Relaxed structures from a DFT study of the reaction Si-N-H* + Si2Cl6 → Si-N-Si(SiCl3)Cl2* + HCl (next cycle's ligand exchange; following N-H* + SiCl4 → N-SiCl3* + HCl and then N-SiCl3* + NH3 → N-SiCl2(NH2)* + HCl and then N-SiCl2(NH2)* + NH3 → N-SiCl(NH2)2* + HCl and then N-SiCl(NH2)2* + NH3 → N-Si(NH2)3* + HCl; the grafted Si is bonded to one NH of the surface; SiCl3 = trichlorosilyl) on β-Si3N4(0001) with 6.0 NH2 and 6.0 NH per nm²

They can include metastable forms, forms that only their symmetry keeps from distorting, and reference structures, such as a clean host or a free molecule. Many lattices were held, and may come from another functional. Learned potentials proposed many of the starting structures, and made any amorphous part.

A slab (6 Cl, 50 H, 72 N and 48 Si atoms), relaxed in r2SCAN+rVV10 with the first 60 atoms held:
176
Lattice="13.1581 0 0 -6.5791 11.3953 0 0 0 27.5" pbc="T T F"
H 10.907 0.976 6
H 6.859 1.361 6
H 1.971 1.461 6
H 4.328 4.775 6
H 0.28 5.159 6
H 8.55 5.26 6
H -2.251 8.573 6
H 6.859 8.958 6
H 1.971 9.058 6
H 4.546 1.866 6.36
H -0.657 2.727 6.36
H 9.268 3.005 6.359
H -2.033 5.664 6.36
H 5.922 6.525 6.36
H 2.69 6.803 6.359
H 4.546 9.463 6.36
H -0.657 10.323 6.36
H -3.89 10.602 6.359
N 8.772 0 7.197
Si 10.487 0.212 7.197
Si 7.731 1.378 7.197
Si 1.52 2.207 7.197
N -0.203 2.392 7.197
N 4.609 2.426 7.197
N 8.752 2.779 7.197
N 2.193 3.798 7.197
Si 3.908 4.011 7.197
Si 1.152 5.177 7.197
Si 8.099 6.006 7.197
N -1.97 6.225 7.197
N 6.376 6.19 7.197
N 2.173 6.577 7.197
N -4.386 7.597 7.197
Si -2.672 7.809 7.197
Si 7.731 8.975 7.197
Si 1.52 9.804 7.197
N -0.203 9.989 7.197
N 4.609 10.023 7.197
N -4.406 10.375 7.197
N 4.386 0 8.649
N 10.985 1.02 8.649
N 1.97 1.372 8.649
N 6.782 1.406 8.649
Si 5.059 1.591 8.649
Si -1.152 2.42 8.649
Si 9.251 3.586 8.649
N -2.193 3.798 8.649
N 4.406 4.818 8.649
N 0.203 5.205 8.649
N 8.549 5.171 8.649
Si -1.52 5.39 8.649
Si 5.427 6.218 8.649
Si 2.672 7.384 8.649
N 4.386 7.597 8.649
N -2.173 8.617 8.649
N 1.97 8.969 8.649
N 6.782 9.003 8.649
Si 5.059 9.188 8.649
Si -1.152 10.017 8.649
Si -3.908 11.183 8.649
Si 10.49 0.201 10.098
Si 7.735 1.388 10.103
Si 1.505 2.208 10.102
N -0.221 2.392 10.096
N 4.616 2.413 10.093
N 8.76 2.791 10.098
N 2.192 3.799 10.129
Si 3.913 3.998 10.101
Si 1.159 5.19 10.102
Si 8.087 6.01 10.102
N -1.961 6.213 10.095
N 6.362 6.189 10.094
N 2.182 6.592 10.095
N -4.385 7.599 10.128
Si -2.664 7.798 10.103
Si 7.739 8.988 10.101
Si 1.503 9.802 10.103
N -0.22 9.988 10.094
N 4.617 10.01 10.093
N -4.401 10.391 10.094
N 2.191 11.393 10.133
N 10.983 1.006 11.55
Si 9.253 3.611 11.549
Si 5.08 9.179 11.547
N 4.38 0.001 11.643
N 1.947 1.378 11.555
N 6.792 1.419 11.558
Si 5.07 1.587 11.554
Si -1.164 2.41 11.559
N -2.188 3.804 11.647
N 4.412 4.798 11.555
N 0.219 5.229 11.558
N 8.54 5.184 11.556
Si -1.5 5.392 11.557
Si 5.419 6.201 11.555
Si 2.671 7.399 11.556
N 4.389 7.595 11.646
N -2.169 8.599 11.558
N 1.947 8.971 11.563
N 6.797 9.013 11.555
Si -1.171 10.007 11.552
Si -3.918 11.2 11.556
N -0.162 2.418 12.943
N 4.551 2.444 12.937
N 8.748 2.732 12.924
N 6.424 6.214 12.937
N -2.011 6.258 12.938
N 2.196 6.52 12.948
N -0.164 10.035 12.929
N 4.558 10.05 12.92
N -4.409 10.322 12.936
Si 10.465 0.22 13.004
Si 7.714 1.378 13.025
Si 1.535 2.211 13.021
Si 3.895 4.02 13.017
Si 1.144 5.165 13.023
Si 8.119 6.009 13.023
Si -2.676 7.83 13.03
Si 7.724 8.957 13.021
Si 1.526 9.82 13.017
N 8.763 0.013 13.181
N 2.19 3.802 13.171
N -4.382 7.596 13.184
H 4.102 1.815 13.608
H -0.501 3.083 13.64
H -2.381 5.62 13.642
H 2.993 6.392 13.581
H 6.078 6.881 13.628
H 4.205 9.412 13.631
H -3.651 10.28 13.62
H -0.535 10.679 13.625
H 9.303 2.973 13.736
H 1.938 7.941 14.267
N 2.113 1.384 14.418
N 4.329 4.934 14.413
N 0.146 5.102 14.428
N 8.645 5.169 14.445
N -2.25 8.729 14.436
N 6.717 8.9 14.429
N 2.008 8.95 14.43
H 1.805 0.429 14.547
N 11.023 0.867 14.51
H 12.02 1.067 14.52
N 6.736 1.366 14.45
H 6.003 2.067 14.459
H 5.304 5.146 14.566
H -0.491 5.869 14.594
H -1.283 8.935 14.646
H 6.13 9.71 14.583
H 8.156 4.32 14.696
H 10.542 1.658 14.927
H 7.302 1.443 15.294
H 2.015 1.902 15.282
H 3.864 4.67 15.272
H 0.627 4.832 15.276
H 8.732 5.758 15.265
H -2.752 8.481 15.278
H 7.219 8.669 15.279
H 3.651 11.048 15.635
H 0.099 10.947 15.689
Si 1.86 9.394 16.06
N 0.435 10.255 16.354
N 3.384 10.39 16.425
H 4.145 9.703 16.464
Cl 9.072 1.717 16.997
Cl -0.871 2.949 17.146
N 2.079 8.106 17.137
Cl -6.121 11.379 17.117
H 0.245 10.561 17.3
H 1.29 7.538 17.406
H 2.766 8.155 17.878
Si 3.551 11.372 17.967
Si 12.187 1.118 18.08
Cl 4.655 9.63 18.886
Cl 2.077 11.244 19.406
Cl -0.41 1.4 20.014

A slab (6 Cl, 50 H, 72 N and 48 Si atoms), relaxed in r2SCAN+rVV10 with the first 60 atoms held:
176
Lattice="13.1581 0 0 -6.5791 11.3953 0 0 0 27.5" pbc="T T F"
H 10.907 0.976 6
H 6.859 1.361 6
H 1.971 1.461 6
H 4.328 4.775 6
H 0.28 5.159 6
H 8.55 5.26 6
H -2.251 8.573 6
H 6.859 8.958 6
H 1.971 9.058 6
H 4.546 1.866 6.36
H -0.657 2.727 6.36
H 9.268 3.005 6.359
H -2.033 5.664 6.36
H 5.922 6.525 6.36
H 2.69 6.803 6.359
H 4.546 9.463 6.36
H -0.657 10.323 6.36
H -3.89 10.602 6.359
N 8.772 0 7.197
Si 10.487 0.212 7.197
Si 7.731 1.378 7.197
Si 1.52 2.207 7.197
N -0.203 2.392 7.197
N 4.609 2.426 7.197
N 8.752 2.779 7.197
N 2.193 3.798 7.197
Si 3.908 4.011 7.197
Si 1.152 5.177 7.197
Si 8.099 6.006 7.197
N -1.97 6.225 7.197
N 6.376 6.19 7.197
N 2.173 6.577 7.197
N -4.386 7.597 7.197
Si -2.672 7.809 7.197
Si 7.731 8.975 7.197
Si 1.52 9.804 7.197
N -0.203 9.989 7.197
N 4.609 10.023 7.197
N -4.406 10.375 7.197
N 4.386 0 8.649
N 10.985 1.02 8.649
N 1.97 1.372 8.649
N 6.782 1.406 8.649
Si 5.059 1.591 8.649
Si -1.152 2.42 8.649
Si 9.251 3.586 8.649
N -2.193 3.798 8.649
N 4.406 4.818 8.649
N 0.203 5.205 8.649
N 8.549 5.171 8.649
Si -1.52 5.39 8.649
Si 5.427 6.218 8.649
Si 2.672 7.384 8.649
N 4.386 7.597 8.649
N -2.173 8.617 8.649
N 1.97 8.969 8.649
N 6.782 9.003 8.649
Si 5.059 9.188 8.649
Si -1.152 10.017 8.649
Si -3.908 11.183 8.649
Si 10.492 0.2 10.101
Si 7.736 1.387 10.103
Si 1.504 2.208 10.102
N -0.221 2.391 10.097
N 4.617 2.413 10.094
N 8.76 2.79 10.097
N 2.192 3.799 10.129
Si 3.913 3.998 10.102
Si 1.16 5.19 10.101
Si 8.087 6.011 10.1
N -1.961 6.212 10.095
N 6.362 6.188 10.093
N 2.181 6.592 10.094
N -4.385 7.6 10.127
Si -2.664 7.799 10.103
Si 7.74 8.989 10.1
Si 1.504 9.802 10.104
N -0.219 9.989 10.094
N 4.617 10.01 10.093
N -4.4 10.391 10.093
N 2.192 11.393 10.135
Si 9.25 3.61 11.548
Si 5.081 9.179 11.549
N 4.381 0.001 11.643
N 10.986 1.002 11.557
N 1.947 1.377 11.556
N 6.793 1.416 11.557
Si 5.071 1.586 11.555
Si -1.165 2.409 11.56
N -2.191 3.803 11.649
N 4.413 4.797 11.556
N 0.218 5.223 11.556
N 8.54 5.184 11.553
Si -1.501 5.391 11.557
Si 5.419 6.202 11.555
Si 2.672 7.401 11.554
N 4.39 7.594 11.642
N -2.168 8.6 11.557
N 1.948 8.973 11.564
N 6.798 9.016 11.552
Si -1.168 10.007 11.553
Si -3.917 11.199 11.556
N -0.16 2.426 12.944
N 4.557 2.446 12.94
N 8.739 2.735 12.923
N 6.423 6.213 12.936
N -2.009 6.258 12.939
N 2.196 6.514 12.939
N -0.161 10.034 12.927
N 4.554 10.043 12.924
N -4.409 10.323 12.936
Si 10.469 0.214 13.016
Si 7.715 1.371 13.023
Si 1.537 2.209 13.021
Si 3.899 4.022 13.021
Si 1.147 5.161 13.018
Si 8.118 6.012 13.017
Si -2.675 7.832 13.03
Si 7.724 8.958 13.021
Si 1.529 9.815 13.026
N 8.766 0.012 13.19
N 2.193 3.798 13.175
N -4.381 7.597 13.176
H 4.114 1.815 13.613
H -0.487 3.112 13.627
H -2.381 5.623 13.643
H 2.985 6.404 13.584
H 6.086 6.901 13.614
H 4.191 9.399 13.625
H -3.654 10.285 13.621
H -0.537 10.666 13.63
H 9.297 2.98 13.731
H 1.872 7.932 14.25
N 2.105 1.377 14.422
N 6.734 1.35 14.448
N 4.325 4.938 14.416
N 0.149 5.105 14.427
N 8.643 5.172 14.445
N -2.254 8.728 14.438
N 2.002 8.933 14.427
N 6.712 8.877 14.406
N 11.04 0.882 14.514
H 12.014 1.171 14.453
H 6.019 2.069 14.487
H 1.788 0.426 14.553
H 5.29 5.192 14.568
H -0.484 5.882 14.571
H 6.072 9.635 14.593
H 8.125 4.336 14.686
H -1.289 8.917 14.674
H 10.52 1.662 14.9
H 7.288 1.355 15.298
H 2.015 1.903 15.282
H 3.862 4.683 15.278
H 0.662 4.898 15.275
H 8.694 5.777 15.257
H -2.79 8.511 15.268
H 7.115 8.526 15.264
H 3.764 10.647 15.632
H 0.035 10.84 15.756
Si 1.852 9.316 16.085
N 0.379 10.127 16.39
N 3.326 10.249 16.478
Cl -0.762 2.772 16.949
H 4.45 8.987 16.963
N 1.863 7.995 17.145
Cl -6.107 11.11 17.128
Cl 8.866 1.75 17.29
H 0.128 10.352 17.343
H 1.021 7.485 17.351
H 2.701 7.52 17.443
Cl 5.216 7.968 17.405
Si 10.034 0.075 17.664
Si 12.207 0.961 17.893
Cl 2.857 10.724 19.46
Cl -0.556 1.26 19.869

A slab (6 Cl, 50 H, 72 N and 48 Si atoms), relaxed in r2SCAN+rVV10 with the first 60 atoms held:
176
Lattice="13.1581 0 0 -6.5791 11.3953 0 0 0 27.5" pbc="T T F"
H 10.907 0.976 6
H 6.859 1.361 6
H 1.971 1.461 6
H 4.328 4.775 6
H 0.28 5.159 6
H 8.55 5.26 6
H -2.251 8.573 6
H 6.859 8.958 6
H 1.971 9.058 6
H 4.546 1.866 6.36
H -0.657 2.727 6.36
H 9.268 3.005 6.359
H -2.033 5.664 6.36
H 5.922 6.525 6.36
H 2.69 6.803 6.359
H 4.546 9.463 6.36
H -0.657 10.323 6.36
H -3.89 10.602 6.359
N 8.772 0 7.197
Si 10.487 0.212 7.197
Si 7.731 1.378 7.197
Si 1.52 2.207 7.197
N -0.203 2.392 7.197
N 4.609 2.426 7.197
N 8.752 2.779 7.197
N 2.193 3.798 7.197
Si 3.908 4.011 7.197
Si 1.152 5.177 7.197
Si 8.099 6.006 7.197
N -1.97 6.225 7.197
N 6.376 6.19 7.197
N 2.173 6.577 7.197
N -4.386 7.597 7.197
Si -2.672 7.809 7.197
Si 7.731 8.975 7.197
Si 1.52 9.804 7.197
N -0.203 9.989 7.197
N 4.609 10.023 7.197
N -4.406 10.375 7.197
N 4.386 0 8.649
N 10.985 1.02 8.649
N 1.97 1.372 8.649
N 6.782 1.406 8.649
Si 5.059 1.591 8.649
Si -1.152 2.42 8.649
Si 9.251 3.586 8.649
N -2.193 3.798 8.649
N 4.406 4.818 8.649
N 0.203 5.205 8.649
N 8.549 5.171 8.649
Si -1.52 5.39 8.649
Si 5.427 6.218 8.649
Si 2.672 7.384 8.649
N 4.386 7.597 8.649
N -2.173 8.617 8.649
N 1.97 8.969 8.649
N 6.782 9.003 8.649
Si 5.059 9.188 8.649
Si -1.152 10.017 8.649
Si -3.908 11.183 8.649
Si 10.491 0.201 10.098
Si 7.736 1.388 10.103
Si 1.505 2.208 10.102
N -0.221 2.392 10.096
N 4.617 2.413 10.093
N 8.76 2.79 10.098
N 2.192 3.799 10.128
Si 3.913 3.998 10.101
Si 1.159 5.189 10.102
Si 8.087 6.009 10.102
N -1.961 6.213 10.094
N 6.362 6.188 10.094
N 2.182 6.592 10.095
N -4.385 7.599 10.128
Si -2.664 7.798 10.104
Si 7.74 8.987 10.101
Si 1.503 9.802 10.103
N -0.22 9.988 10.094
N 4.617 10.011 10.093
N -4.401 10.391 10.094
N 2.191 11.393 10.134
Si 9.252 3.611 11.549
Si 5.08 9.178 11.546
N 4.38 0.001 11.643
N 10.983 1.006 11.551
N 1.947 1.377 11.555
N 6.792 1.418 11.558
Si 5.07 1.587 11.555
Si -1.163 2.41 11.559
N -2.188 3.804 11.648
N 4.413 4.797 11.555
N 0.219 5.228 11.557
N 8.539 5.183 11.556
Si -1.5 5.392 11.557
Si 5.419 6.201 11.556
Si 2.671 7.399 11.555
N 4.389 7.594 11.645
N -2.168 8.599 11.558
N 1.947 8.971 11.563
N 6.797 9.013 11.555
Si -1.17 10.007 11.552
Si -3.918 11.2 11.556
N -0.162 2.417 12.944
N 4.55 2.444 12.938
N 8.75 2.73 12.923
N 6.425 6.214 12.936
N -2.011 6.259 12.938
N 2.197 6.518 12.946
N -0.163 10.035 12.929
N 4.558 10.048 12.919
N -4.409 10.322 12.937
Si 10.466 0.218 13.004
Si 7.714 1.376 13.025
Si 1.535 2.211 13.021
Si 3.895 4.02 13.019
Si 1.144 5.164 13.023
Si 8.119 6.009 13.023
Si -2.676 7.831 13.03
Si 7.724 8.957 13.021
Si 1.526 9.819 13.017
N 8.763 0.012 13.184
N 2.19 3.801 13.172
N -4.383 7.597 13.185
H 4.101 1.815 13.607
H -0.5 3.084 13.64
H -2.382 5.621 13.641
H 2.993 6.393 13.58
H 6.078 6.88 13.627
H 4.203 9.41 13.628
H -3.654 10.284 13.623
H -0.534 10.68 13.624
H 9.309 2.965 13.734
H 1.937 7.937 14.266
N 2.113 1.385 14.418
N 6.736 1.366 14.449
N 4.327 4.935 14.415
N 0.146 5.101 14.427
N 8.651 5.168 14.443
N -2.249 8.728 14.437
N 2.008 8.946 14.429
N 6.715 8.902 14.428
N 11.025 0.865 14.511
H 12.02 1.075 14.515
H 6.002 2.066 14.456
H 1.799 0.434 14.556
H 5.302 5.147 14.571
H -0.492 5.868 14.59
H -1.282 8.936 14.646
H 6.129 9.714 14.58
H 8.165 4.317 14.693
H 10.538 1.647 14.935
H 7.302 1.447 15.292
H 2.026 1.91 15.28
H 3.863 4.665 15.273
H 0.63 4.839 15.276
H 8.737 5.757 15.263
H -2.754 8.485 15.279
H 7.216 8.674 15.279
H 3.667 11.04 15.631
H 0.113 10.944 15.68
Si 1.869 9.392 16.059
N 0.449 10.26 16.353
N 3.4 10.378 16.419
H 4.16 9.69 16.453
Cl 9.071 1.694 17.008
Cl -0.88 2.945 17.128
N 2.079 8.105 17.142
Cl 0.5 0.004 17.165
H 0.273 10.586 17.295
H 1.277 7.587 17.466
H 2.803 8.136 17.849
Si 3.572 11.354 17.964
Si 12.192 1.125 18.085
Cl 4.688 9.612 18.869
Cl 2.11 11.215 19.416
Cl -0.452 1.439 20.027

A slab (6 Cl, 50 H, 72 N and 48 Si atoms), relaxed in r2SCAN+rVV10 with the first 60 atoms held:
176
Lattice="13.1581 0 0 -6.5791 11.3953 0 0 0 27.5" pbc="T T F"
H 10.907 0.976 6
H 6.859 1.361 6
H 1.971 1.461 6
H 4.328 4.775 6
H 0.28 5.159 6
H 8.55 5.26 6
H -2.251 8.573 6
H 6.859 8.958 6
H 1.971 9.058 6
H 4.546 1.866 6.36
H -0.657 2.727 6.36
H 9.268 3.005 6.359
H -2.033 5.664 6.36
H 5.922 6.525 6.36
H 2.69 6.803 6.359
H 4.546 9.463 6.36
H -0.657 10.323 6.36
H -3.89 10.602 6.359
N 8.772 0 7.197
Si 10.487 0.212 7.197
Si 7.731 1.378 7.197
Si 1.52 2.207 7.197
N -0.203 2.392 7.197
N 4.609 2.426 7.197
N 8.752 2.779 7.197
N 2.193 3.798 7.197
Si 3.908 4.011 7.197
Si 1.152 5.177 7.197
Si 8.099 6.006 7.197
N -1.97 6.225 7.197
N 6.376 6.19 7.197
N 2.173 6.577 7.197
N -4.386 7.597 7.197
Si -2.672 7.809 7.197
Si 7.731 8.975 7.197
Si 1.52 9.804 7.197
N -0.203 9.989 7.197
N 4.609 10.023 7.197
N -4.406 10.375 7.197
N 4.386 0 8.649
N 10.985 1.02 8.649
N 1.97 1.372 8.649
N 6.782 1.406 8.649
Si 5.059 1.591 8.649
Si -1.152 2.42 8.649
Si 9.251 3.586 8.649
N -2.193 3.798 8.649
N 4.406 4.818 8.649
N 0.203 5.205 8.649
N 8.549 5.171 8.649
Si -1.52 5.39 8.649
Si 5.427 6.218 8.649
Si 2.672 7.384 8.649
N 4.386 7.597 8.649
N -2.173 8.617 8.649
N 1.97 8.969 8.649
N 6.782 9.003 8.649
Si 5.059 9.188 8.649
Si -1.152 10.017 8.649
Si -3.908 11.183 8.649
Si 10.491 0.2 10.098
Si 7.736 1.388 10.104
Si 1.505 2.208 10.102
N -0.221 2.391 10.096
N 4.617 2.413 10.093
N 8.76 2.791 10.097
N 2.192 3.799 10.129
Si 3.913 3.998 10.101
Si 1.159 5.189 10.102
Si 8.087 6.01 10.102
N -1.961 6.213 10.094
N 6.362 6.188 10.094
N 2.182 6.591 10.095
N -4.385 7.599 10.128
Si -2.664 7.798 10.103
Si 7.74 8.988 10.101
Si 1.504 9.802 10.103
N -0.22 9.988 10.094
N 4.617 10.01 10.093
N -4.401 10.391 10.094
N 2.191 11.393 10.134
Si 9.252 3.611 11.549
Si 5.08 9.178 11.547
N 4.38 0.002 11.642
N 10.984 1.005 11.551
N 1.947 1.378 11.556
N 6.792 1.418 11.558
Si 5.071 1.587 11.555
Si -1.164 2.409 11.559
N -2.188 3.804 11.647
N 4.413 4.797 11.555
N 0.219 5.227 11.557
N 8.539 5.183 11.555
Si -1.5 5.392 11.557
Si 5.419 6.201 11.556
Si 2.671 7.398 11.555
N 4.389 7.594 11.645
N -2.168 8.6 11.557
N 1.947 8.97 11.563
N 6.797 9.013 11.555
Si -1.17 10.008 11.551
Si -3.918 11.2 11.556
N -0.162 2.417 12.944
N 4.552 2.445 12.938
N 8.75 2.729 12.923
N 6.426 6.215 12.937
N -2.01 6.258 12.937
N 2.196 6.518 12.945
N -0.164 10.036 12.929
N 4.559 10.048 12.92
N -4.408 10.322 12.936
Si 10.467 0.218 13.006
Si 7.715 1.375 13.025
Si 1.535 2.21 13.022
Si 3.895 4.02 13.019
Si 1.144 5.163 13.023
Si 8.12 6.009 13.023
Si -2.675 7.831 13.029
Si 7.725 8.957 13.021
Si 1.525 9.818 13.018
N 8.764 0.011 13.184
N 2.19 3.801 13.172
N -4.382 7.597 13.183
H 4.105 1.815 13.61
H -0.501 3.084 13.64
H -2.382 5.621 13.64
H 2.991 6.393 13.581
H 6.078 6.88 13.628
H 4.208 9.41 13.631
H -3.652 10.283 13.622
H -0.535 10.678 13.626
H 9.318 2.957 13.73
H 1.931 7.934 14.263
N 2.111 1.383 14.42
N 4.328 4.936 14.414
N 0.146 5.099 14.427
N 8.654 5.169 14.442
N -2.249 8.728 14.436
N 2.004 8.943 14.429
N 6.718 8.903 14.429
N 11.023 0.865 14.514
H 12.017 1.081 14.521
N 6.738 1.364 14.451
H 6.007 2.067 14.463
H 1.8 0.431 14.554
H 5.304 5.147 14.57
H -0.491 5.866 14.594
H -1.283 8.933 14.649
H 6.134 9.716 14.581
H 8.175 4.314 14.689
H 10.529 1.639 14.944
H 7.305 1.436 15.294
H 2.019 1.905 15.283
H 3.863 4.671 15.273
H 0.628 4.83 15.276
H 8.744 5.756 15.262
H -2.755 8.479 15.275
H 7.22 8.675 15.28
H 3.656 11.031 15.638
H 0.106 10.939 15.694
Si 1.862 9.381 16.061
N 0.442 10.248 16.36
N 3.394 10.366 16.423
H 4.153 9.676 16.45
Cl 9.07 1.676 17.023
Cl -0.883 2.931 17.149
N 2.076 8.09 17.136
Cl -6.075 11.392 17.184
H 0.259 10.562 17.305
H 1.283 7.54 17.428
H 2.783 8.125 17.859
Si 3.57 11.334 17.973
Si 12.188 1.108 18.101
Cl 4.688 9.588 18.864
Cl 2.109 11.19 19.425
Cl -0.47 1.417 20.049

A slab (6 Cl, 50 H, 72 N and 48 Si atoms), relaxed in r2SCAN+rVV10 with the first 60 atoms held:
176
Lattice="13.1581 0 0 -6.5791 11.3953 0 0 0 27.5" pbc="T T F"
H 10.907 0.976 6
H 6.859 1.361 6
H 1.971 1.461 6
H 4.328 4.775 6
H 0.28 5.159 6
H 8.55 5.26 6
H -2.251 8.573 6
H 6.859 8.958 6
H 1.971 9.058 6
H 4.546 1.866 6.36
H -0.657 2.727 6.36
H 9.268 3.005 6.359
H -2.033 5.664 6.36
H 5.922 6.525 6.36
H 2.69 6.803 6.359
H 4.546 9.463 6.36
H -0.657 10.323 6.36
H -3.89 10.602 6.359
N 8.772 0 7.197
Si 10.487 0.212 7.197
Si 7.731 1.378 7.197
Si 1.52 2.207 7.197
N -0.203 2.392 7.197
N 4.609 2.426 7.197
N 8.752 2.779 7.197
N 2.193 3.798 7.197
Si 3.908 4.011 7.197
Si 1.152 5.177 7.197
Si 8.099 6.006 7.197
N -1.97 6.225 7.197
N 6.376 6.19 7.197
N 2.173 6.577 7.197
N -4.386 7.597 7.197
Si -2.672 7.809 7.197
Si 7.731 8.975 7.197
Si 1.52 9.804 7.197
N -0.203 9.989 7.197
N 4.609 10.023 7.197
N -4.406 10.375 7.197
N 4.386 0 8.649
N 10.985 1.02 8.649
N 1.97 1.372 8.649
N 6.782 1.406 8.649
Si 5.059 1.591 8.649
Si -1.152 2.42 8.649
Si 9.251 3.586 8.649
N -2.193 3.798 8.649
N 4.406 4.818 8.649
N 0.203 5.205 8.649
N 8.549 5.171 8.649
Si -1.52 5.39 8.649
Si 5.427 6.218 8.649
Si 2.672 7.384 8.649
N 4.386 7.597 8.649
N -2.173 8.617 8.649
N 1.97 8.969 8.649
N 6.782 9.003 8.649
Si 5.059 9.188 8.649
Si -1.152 10.017 8.649
Si -3.908 11.183 8.649
Si 10.49 0.201 10.103
Si 7.737 1.39 10.105
Si 1.506 2.207 10.104
N -0.219 2.394 10.096
N 4.62 2.413 10.098
N 8.76 2.792 10.095
N 2.193 3.798 10.134
Si 3.915 3.997 10.103
Si 1.156 5.186 10.103
Si 8.088 6.005 10.104
N -1.96 6.21 10.098
N 6.363 6.188 10.093
N 2.181 6.586 10.083
N -4.383 7.596 10.132
Si -2.662 7.797 10.104
Si 7.742 8.986 10.101
Si 1.502 9.805 10.098
N -0.221 9.99 10.093
N 4.619 10.012 10.094
N -4.398 10.389 10.094
N 2.191 11.393 10.132
Si 2.682 7.404 11.525
N 1.945 8.967 11.549
N 4.383 0.004 11.643
N 10.984 1.002 11.558
N 1.948 1.376 11.557
N 6.799 1.421 11.562
Si 5.08 1.588 11.562
Si -1.169 2.406 11.553
Si 9.241 3.598 11.56
N 4.414 4.8 11.559
N 0.216 5.222 11.565
N 8.527 5.172 11.56
Si -1.507 5.383 11.561
Si 5.422 6.205 11.553
N 4.394 7.599 11.637
N -2.161 8.596 11.56
N 6.8 9.014 11.555
Si 5.083 9.187 11.55
Si -1.166 10.01 11.554
Si -3.914 11.2 11.557
N 10.962 3.796 11.65
N -0.155 2.415 12.93
N 4.571 2.449 12.948
N 8.754 2.72 12.942
N -2.025 6.241 12.947
N 6.421 6.231 12.938
N 2.224 6.488 12.896
N -0.157 10.044 12.928
N 4.57 10.053 12.928
N -4.401 10.318 12.936
Si 10.483 0.228 13.029
Si 7.722 1.361 13.036
Si 1.539 2.196 13.031
Si 3.902 4.016 13.021
Si 1.159 5.148 13.022
Si 8.115 6.005 13.026
Si -2.68 7.823 13.025
Si 7.728 8.959 13.019
Si 1.533 9.821 13.008
N 2.195 3.785 13.183
N -4.386 7.595 13.184
N 2.2 11.392 13.191
H 3.033 6.354 13.509
H 4.155 1.814 13.632
H 9.498 2.696 13.639
H -2.483 5.613 13.612
H 6.088 6.92 13.614
H -3.647 10.281 13.624
H -0.491 10.732 13.605
H -0.593 2.915 13.696
H 4.248 9.428 13.661
H 1.833 7.845 13.958
N 1.959 8.807 14.327
N 10.937 1.105 14.448
N 6.735 1.269 14.443
N 2.094 1.365 14.424
N 4.326 4.943 14.428
N 8.671 5.172 14.431
N -2.221 8.725 14.423
N 6.722 8.907 14.435
H 5.307 5.189 14.501
N 0.317 5.337 14.52
H -0.541 5.878 14.49
H -1.235 8.943 14.506
H 1.803 0.41 14.574
H 11.93 1.191 14.621
H 6.075 2.008 14.637
H 8.351 4.222 14.566
H 6.138 9.72 14.592
H 0.216 4.549 15.148
H 10.484 0.731 15.276
H 7.198 0.941 15.282
H 2.119 1.89 15.288
H 4.049 4.479 15.29
H 8.597 5.7 15.291
H -2.592 8.368 15.295
H 7.243 8.68 15.275
H 1.49 6.504 15.703
H 3.14 6.56 15.702
Si 2.31 8.791 15.964
H 4.654 8.781 16.11
N 2.312 6.924 16.199
N 3.86 9.34 16.4
H 0.197 9.484 16.686
N 1.172 9.587 16.93
Cl 0.501 3.042 17.332
Cl 3.716 2.77 17.355
H 4 9.626 17.361
Cl 4.603 6.044 17.688
Si 2.369 6.23 17.891
H 1.269 9.567 17.937
Cl 0.156 6.373 17.994
Si 2.188 3.89 18.173
Cl 2.597 7.562 19.467
Cl 2.143 3.52 20.174
